First-principles data

Formula, Space group, Case, Method, Electron work function [eV]
Ta3Al2, P4/mbm, "(100) surface, 17.3 Å film", r2SCAN, 4.31